Simulation summary

rev-vdW-DF2 gives the SiI(a) → I(a) + Si(a) dissociation step on the Si-terminated (112) facet of tetragonal WSi2 (remark: this method missed its lab check) an energy barrier for the surface reaction from the adsorbed initial state of 0.04 eV.